We ran r2SCAN+rVV10 on ThO2 (111) with a TiN (001) overlayer and found that its interfacial separation is 2.22 Å. We ran r2SCAN+rVV10 on the P4/mmm TiAlN2 (001) [rock salt (100)]/Fm-3m Ca (100) interface and found that its separation work is 0.84 J m⁻², its shortest interatomic distance across the interface is 2.79 Å and its work function of TiAlN2 minus that of Ca is -1.20 eV. We ran r²SCAN on Sc5Sn3 on an AlGaN2 (000-1) substrate and found that its interface energy is -0.38 J m⁻². When Mg on a diamond (001) substrate is calculated with r²SCAN, the interface energy is 3.02 J m⁻². We ran r2SCAN+rVV10 with HSE06 band edges on a P4_2/mnm IrO2 (110)/I222 Ag2BaSnS4 (001) Schottky contact (remark: this method failed a lab check: a barrier's change between two metals on one substrate) and found that its electron barrier height is 1.09 eV and its hole barrier height is 0.23 eV. We ran r²SCAN on crystalline CrMo on amorphous Al2O3 with 4.5 O/nm² between them (remark: a learned potential made the glass) and found that its metal work function after separation from the dielectric is 4.914 eV and its unrelaxed interfacial separation energy per unit area is 1.628 J m⁻². We ran r2SCAN+rVV10 on AlF3 (01−12) with a Ni (001) overlayer (remark: this method failed a lab check: a work of adhesion's change between two substrates) and found that its ideal work of separation (W_sep) is 0.55 J m⁻², its adhesion energy Wad (capped at twice the metal's surface energy) is 0.55 J m⁻² and its wetting angle is 144 °. When W on a 6H-SiC (000-1) substrate is calculated with r2SCAN with HSE06 band edges (remark: this method failed its lab check), the electron barrier height is 1.10 eV and the hole barrier height is 1.81 eV. In the lab, W on SiC (6H) shows a Schottky barrier for electrons of 0.84 eV (445 K, n-type) and a Schottky barrier for holes of 1.67 eV (473 K, p-type).